First-principles data

RPBE + dilute-defect thermodynamics run on trinickel silicide (Pm-3m), 0.2 at.% excess Ni (remark: the same calculation in r2SCAN missed its lab check on diffusion in compounds; uses lower magnetic states in which it wasn't relaxed) finished: Ea,eff(V_Ni, 300 °C), formation plus migration = 2.56 eV, Ea,eff(V_Si, 300 °C), formation plus migration = 3.14 eV, effective activation energy for diffusion via the Ni antisite-vacancy pair at 300 °C (formation + migration) = 2.77 eV, effective activation energy for diffusion via the Si antisite-vacancy pair at 300 °C (formation + migration) = 4.48 eV, effective activation energy for divacancy-mediated diffusion at 300 °C (formation + migration) = 3.43 eV, Arrhenius activation energy of diffusion by Ni interstitials at 300 °C, including defect formation and migration = 2.98 eV